{"compound": "AsPTe3", "space_group": "Cm", "method": "HSE06+D3(BJ)", "mixing energy relative to As2Te3 and P2Te3 in the C2/m structure [meV atom⁻¹]": 6.642}